{"formula": "V_O complex with 2 N replacing 2 neighboring O, near the a-SiO2/a-InGaZnO4 interface", "case": "3.3 Å into the amorphous InGaZnO4 from interface 1", "xc": "HISS", "remark": "one site in one model; a metastable level in HSE06; the glass itself may hold the carrier; includes a wider rearrangement of the stack; the same calculation in HSE06 missed its lab check", "defect level (+3/+2) above EV of a-InGaZnO4 [eV]": 3.46, "defect level (+2/+1) above EV of a-InGaZnO4 [eV]": 2.63}